Computed values

SevenNet-0 (machine-learned potential) predicts that a Ni_Si center in Hf3Si2 (P4/mbm) (1-in-12 replacement) has a substitution energy E_sub of 1.16 eV. DFT-HSE06 gives Hg substituting for Cu in BaCu2GeSe4 (P3121) (1 in 6) (remark: doubtful: it includes the strain energy of another functional's geometry) a substitution energy E_sub of 1.42 eV. r²SCAN+SOC predicts that In substituting for Al in ZrRhAl2 (P4/mmm) (1 in 16) has a substitution energy E_sub of 1.01 eV. PET-OMat-S (machine-learned potential) gives an Al_Sn center (5-fold site) in Sr2Rh4Sn3Sb (C222) (1-in-9 replacement) a substitution energy E_sub of -0.14 eV.